Simulation summary

Crystal; Case; Functional; Remark; log10 of the high-pressure-limit rate constant (cm³ molecule⁻¹ s⁻¹) at 100 °C; log10 of the high-pressure-limit rate constant (cm³ molecule⁻¹ s⁻¹) at 200 °C; log10 of the high-pressure-limit rate constant (cm³ molecule⁻¹ s⁻¹) at 300 °C; log10 of the high-pressure-limit rate constant (cm³ molecule⁻¹ s⁻¹) at 400 °C
the gas-phase oxidative addition Rh(hfac)(CO)2 + CH3CH2I → Rh(C2H5)(hfac)I(CO)2; hfac: hexafluoroacetylacetonate; transition-state theory with Eckart tunneling on PW6B95-D3(BJ)//ωB97X-D3(BJ); "the same calculation in ωB97M-V missed its lab check on rates; may be far slower at low pressure; backside and radical paths weren't searched"; -33.2; -29.4; -26.9; -25.1
the gas-phase ligand exchange SnCl2 + GeH4 → SnHCl + GeH3Cl; -; transition-state theory with Eckart tunneling on CCSD(T)//ωB97X-D3(BJ); "not checked against measurements; its basis overbinds saddles with such heavy atoms, so the barrier is probably too low"; -27.5; -24.5; -22.5; -21.0
HfFI₃ + HI → HfI₄ + HF (gas-phase protonolysis); -; transition-state theory with Eckart tunneling on r²SCAN-D4//ωB97X-D3(BJ); the same calculation in ωB97M-V missed its lab check on rates; -19.4; -18.2; -17.5; -16.9
gas-phase ligand exchange Sb(N(CH3)2)3 + Zn(C2H5)2 → Sb(N(CH3)2)2(C2H5) + Zn(N(CH3)2)(C2H5); -; transition-state theory with Eckart tunneling on r²SCAN-D4//ωB97X-D3(BJ); not checked against measurements; -22.2; -21.1; -20.3; -19.8
ligand-exchange pathway from SiF₄ + GeH₄ to SiHF₃ + GeH₃F in the gas phase; -; transition-state theory with Eckart tunneling on PBE0-D3(BJ)//ωB97X-D3(BJ); not checked against measurements; -38.6; -33.0; -29.3; -26.7
gas-phase insertion TaH3Cp2 + SiH2 → TaH2(SiH3)Cp2; -; transition-state theory with Eckart tunneling on ωB97M-V//ωB97X-D3(BJ); "this method missed its lab check on rates; in ωB97M-V at 300 °C it's limited by collisions, so only an upper bound; overstated, as the saddle lies below the reactants; may be far slower at low pressure"; -9.4; -9.3; -9.3; -9.2
gas-phase abstraction from Pt(CH₃)₂(CO)₂ by NH₂ to form Pt(CH₂)(CH₃)(CO)₂ and NH₃; -; transition-state theory with Eckart tunneling on ωB97M-V//ωB97X-D3(BJ); not checked against measurements; -16.6; -16.0; -15.5; -15.1
gas-phase protolysis Cu(acac)2 + (CH3)2NNH2 → Cu(CH3N(CH3)NH)(acac) + Hacac; Hacac: acetylacetone (enol), acac: acetylacetonate; transition-state theory with Eckart tunneling on PW6B95-D3(BJ)//ωB97X-D3(BJ); the same calculation in ωB97M-V missed its lab check on rates; -21.9; -20.4; -19.5; -18.8